revPBE+D3(BJ) run on rock-salt LiCl (Fm-3m), at 6 GPa finished: reciprocal of the direction-averaged inverse hole effective mass = 1.145 m_e
r2SCAN run on PbSrTi₂O₆ (No. 121) (remark: doubtful) finished: reciprocal of the direction-averaged inverse hole effective mass = 1.048 m_e
PBE run on MoS2, sheet, +3% biaxial strain in its plane finished: reciprocal of the direction-averaged inverse hole effective mass = 1.715 m_e, strain energy = 25.20 meV atom⁻¹, average in-plane stress σ_2D (+ tensile, − compressive) = 4.402 N/m
rev-vdW-DF2 run on Sn4SSe2Te (Pm) finished: reciprocal of the direction-averaged inverse hole effective mass = 0.457 m_e